RuNiSi (F-43m) | DFT-PBE | elastic stiffness coefficient c$_{11}$: 203.9 GPa | elastic stiffness coefficient c$_{12}$: 193.8 GPa | elastic stiffness coefficient c$_{44}$: -4.62 GPa